First-principles data

With PBEsol, we obtain for a B atom occupying a N lattice site (site 1 of 3) in ZrHf5N6 (#187) (dopant: B, 5.56%) a density of states within about 0.4 eV of the Fermi level of 0.248 states/eV per atom.
Calculations on TaNbC (Cm) with r²SCAN yield a density of states within about 0.4 eV of the Fermi level of 0.388 states/eV per atom.
Calculations on a neutral vacant S site (site 1 of 3) in WTaS3Se (#156) (cell size N_atoms = 24) with PBE+D3(BJ) (remark: doubtful) yield a density of states within about 0.4 eV of the Fermi level of 0.395 states/eV per atom.
With PBEsol, we obtain for a Sb atom occupying a Pb lattice site in PbGe3 (#115) (1-in-8 replacement) a density of states within about 0.4 eV of the Fermi level of 0.163 states/eV per atom.
Calculations on a neutral vacant Rh site in Al2RhLi (#139) (32-atom supercell at +2% (001) epitaxial strain) with r²SCAN yield a density of states within about 0.4 eV of the Fermi level of 0.340 states/eV per atom.
Calculations on Hf4C3N (#221) with LDA yield a density of states within about 0.4 eV of the Fermi level of 0.177 states/eV per atom and an energy of mixing from HfN and HfC in the Fm-3m structure of -51.93 meV/atom.
With PBE, we obtain for neutral P on the Al site in ordered AlP0.5As0.5 (#166) (cell size N_atoms = 52) a density of states within about 0.4 eV of the Fermi level of 0.318 states/eV per atom.
Calculations on a NiAs-type chromium monotelluride(11-20) slab (6.0 Å thick film) with PBEsol yield a density of states within about 0.4 eV of the Fermi level of 0.596 states/eV per atom, a spin polarisation near the Fermi level of 34.86 % and a largest spin moment on one atom of 3.450 μB.
Calculations on neutral Au on the Mg site (next to 3 Au and 9 Mg) in AuMg5 (#155) (cell size N_atoms = 24) with r2SCAN+rVV10 yield a density of states within about 0.4 eV of the Fermi level of 0.322 states/eV per atom.
Calculations on TiScN2 (#156) with MS2 yield a density of states within about 0.4 eV of the Fermi level of 0.262 states/eV per atom.
Calculations on a neutral vacant Zr site in zirconium ditelluride (#164) (cell size N_atoms = 27) with LDA yield a density of states within about 0.4 eV of the Fermi level of 0.363 states/eV per atom.
With PBEsol, we obtain for a W atom occupying a Zr lattice site in Zr3O (#182) (1-in-18 replacement) a density of states within about 0.4 eV of the Fermi level of 0.660 states/eV per atom.